Calculated properties

crystal; space group; functional; result
CdGe(PO4)2; C2/m; r²SCAN; "electrons per atom (filled shells, P 3p) 1.1; band centre from the valence band top (filled shells, P 3p) -5.58 eV; electrons per atom (filled shells, O 2p) 5.1; band centre from the valence band top (filled shells, O 2p) -3.30 eV"
Zr6SbN; R-3; r²SCAN; "electrons per atom (filled shells, N 2p) 4.1; band centre from the Fermi level (filled shells, N 2p) -5.24 eV"